DFT results

tetragonal LaC2
functional: PBEsol
density of states N(E) averaged over approximately EF ± 0.2 eV: 0.330 states/eV per atom
Fermi-surface average of vF: 7.377 10⁵ m/s

B3PAsSb (space group Imm2)
functional: HSE06@PBE
calculated min. direct gap: 1.181 eV

KVF3 (space group Pm-3m, no. 221), on the lattice of KMgF3
functional: HSE06
maximum atom-resolved spin moment: 2.701 Bohr magnetons

akimotoite (MgSiO3) (space group R-3)
functional: PBEsol
calculated bandgap: 6.0 eV
experimental value: MgSiO3 (enstatite, Pbca): band gap 8.8 eV (300 K, normal-incidence specular reflectance)